Formula  Case  Method  Remark  Isotropic hyperfine coupling constant of ¹⁷⁷Hf [MHz]  Axial part (A∥ − A_iso)/2 of the ¹⁷⁷Hf hyperfine tensor [MHz]
monoclinic HfO2  defect pair of N at the O position and Ti at the Hf position, charge +2, spin 1/2, on the O site with 3 Hf at a mean 2.08 Å, about C1 symmetry, nucleus: Hf with 6 O at 2.04 to 2.23 Å and 1 N at 2.34 Å, 2.34 Å from the atom with the most spin  HSE06  hardly checked against measurements for such a metal; the isotropic part lacks core polarization  -11.1  -0.49